Computed values

## amorphous SiO2 with 4.1 OH per 100 Å² of surface, Mo(CO)6 adsorbed on a full inhibitor layer of (dimethylamino)trimethylsilane (bound by SiMe3(NMe2) + H* → SiC3H9* + C2H7N; 2.8 per nm²), 1.45 nm² cell
transition-state theory on HSE06-D3(BJ)//r²SCAN+rVV10 results
remark: not checked against measurements; one patch of a glass that a learned potential made; the slab has a lower form; with estimated vibrations
activation energy of non-dissociative desorption at 250 °C (Arrhenius): 0.51 eV
lg(k_des/s⁻¹), molecular desorption, T = 150 °C: 10.4
lg(k_des/s⁻¹), molecular desorption, T = 250 °C: 11.5
lg(k_des/s⁻¹), molecular desorption, T = 350 °C: 12.3